Calculated properties

hexagonal perovskite barium nickelate, Ba-site Y (Y(Ba)), at the allowed chemical potentials that minimize its formation energy
functional: r²SCAN with HSE06 band edges
remark: further charges may be stable
formation energy with Fermi level in mid gap: 1.44 eV

Co3TeO8 in C2/m
functional: r²SCAN+U+rVV10
field gradient Vzz (Te): 12.3 ×10²¹ V/m²
field gradient's asymmetry (Te): 0.40

Ca₂VO₄Cl in Pbcm, No. 57, Cl-site S (S(Cl)), at the allowed chemical potentials that minimize its formation energy
functional: r²SCAN with HSE06 band edges
formation energy with Fermi level at valence band top (charge 0): 1.20 eV

AlGaAs₂(001) with an Yb₃Ge₅ overlayer
functional: r2SCAN
interface energy: 0.01 J/m²

ScZr₂Fe₉ in R3̄m, No. 166
functional: r²SCAN with spin–orbit coupling
magnetic anisotropy constant: -0.56 MJ/m³
magnetic anisotropy energy: -0.067 meV per magnetic atom

amorphous Sb31As5Te64
functional: r²SCAN with HSE06's shift
remark: a learned potential made the glass; this method failed a lab check: Tauc gap, between like materials
calculated Tauc gap: 0.629 eV

P₂S₇ in P1̄, No. 2
functional: r²SCAN+rVV10 and r²SCAN
electron polaron mass: 2.0 m_e

Ca₈ZnAl₂ in C2/m, No. 12
functional: r2SCAN
energy of formation: -0.2 eV/atom

VNi₆Pt in P6̄m2, No. 187
functional: r2SCAN
field gradient Vzz (Pt): 2.36 ×10²¹ V/m²
field gradient's asymmetry (Pt): 0.00

potassium hydrogen selenite in P1̄, No. 2, 300 K
functional: r2SCAN
frequency below which heat is carried (90%): 159 cm-1

AgPd₂O₄ in C2/m, No. 12
functional: HSE06
calculated band gap: 0.3 eV

Ni₃Pt₃Al₂ in Pmmm, No. 47
functional: r2SCAN
field gradient's asymmetry (Al): 0.17

indium gallium zinc oxide in R3m, No. 160, Ga-site Ta (Ta(Ga)), at the allowed chemical potentials that minimize its formation energy
functional: r²SCAN with HSE06 band edges
remark: further charges may be stable
formation energy with Fermi level in mid gap: -1.17 eV

Zr₃Al₄C₆ in R3̄m, No. 166, mobile holes (h⁺)
functional: r²SCAN with spin–orbit coupling
remark: The undoped crystal's own electrons and holes change the coefficient by 10 μV/K or more up to 10²¹ per cm³ at 300 K, up to 10²¹ at 600 K and up to 10²¹ at 900 K, and the second set's often at heavier doping and lower temperature too. Those values hang on the overlap, and on giving electrons and holes the same relaxation time. r2SCAN can close a real gap. HSE06 gives these bands no gap
Seebeck coefficient at 600 K (doping 1e+18 per cm³): 4 μV/K
Seebeck coefficient at 600 K (doping 1e+19 per cm³): 4 μV/K

Ba₂ZnFe₂F₁₄ in Pc, No. 7
functional: r²SCAN+U
net moment: 0.4 μB/atom

LaV₃O₉ in P2₁/m, No. 11, vanadium-site Cr (Cr(V)), Wyck. 4f, x/a = 0.44, y/b = 0.57, z/c = 0.3
functional: r²SCAN with HSE06 band edges
transition level above valence band (+1/0): 2.05 eV
transition level below conduction band (+1/0): 2.15 eV

Sr₃Ag₃Au in C2/m, No. 12, 197Au Mössbauer spectrum
functional: r2SCAN
quadrupole splitting (Au): 1.80 mm/s
field gradient Vzz (Au): 16.5 ×10²¹ V/m²
field gradient's asymmetry (Au): 0.39

Y₂Fe₃Rh in P6₃/mmc, No. 194
functional: r²SCAN with spin–orbit coupling
orbital moments (spins along c, Fe): 0.053 μB
orbital moments (spins along c, Rh): 0.046 μB
orbital moments (spins along a, Y): -0.007 μB
orbital moments (spins along a, Fe): 0.058 μB
orbital moments (spins along a, Rh): 0.041 μB

La4AuSn in P21/m
functional: r2SCAN
mean Bader charge (La): 0.95 e
mean Bader charge (Au): -1.95 e
mean Bader charge (Sn): -1.86 e

V₂MnPd₉ in P4/mmm, No. 123
functional: r²SCAN with spin–orbit coupling
magnetic anisotropy constant: 0.084 MJ/m³
magnetic anisotropy energy: 0.031 meV per magnetic atom

tellurium dioxide in C2/c, No. 15, Te-site Nb (Nb(Te))
functional: r²SCAN+rVV10 with HSE06 band edges
remark: further charges may be stable
transition level above valence band (+1/-1): 1.85 eV
transition level below conduction band (+1/-1): 1.92 eV

CuZrVS4 in Imma
functional: r²SCAN with spin–orbit coupling
orbital moments (spins along b, Zr): -0.002 μB
orbital moments (spins along c, Zr): -0.002 μB

Rb2CdNp3S8 in Cm
functional: r²SCAN+rVV10
magnetisation: 0.24 T

Pd₄Au₄Sn in I4/mmm, No. 139
functional: r2SCAN
field gradient Vzz (Au): -8.76 ×10²¹ V/m²
field gradient's asymmetry (Au): 0.57